Calculated properties

According to PBEsol ΔSCF on HSE06 geometries, a Si atom (bonded to 3 Si at 2.36 to 2.42 Å; 0.0 Å from the defect's centre; 0.9 Å into the Si from the interface) at a Si dangling bond (backed by three Si, a centre of the Pb family) (charge -1; 0.9 Å into the Si from the interface) in a stack of Si(110)–SiO2 interface model 2 (remark: atoms' shifts narrowly missed their lab check; one small model of the interface; the frozen core made Si's shifts 12% too large in test molecules) has a Si 2p BE shift vs. the same atom without the defect of -1.30 eV, an initial-state component of the Si 2p CLS vs. the same atom in the defect-free cell of -1.05 eV and a ΔE_B^final(Si 2p), screening term only, vs. the same atom without the defect of -0.25 eV.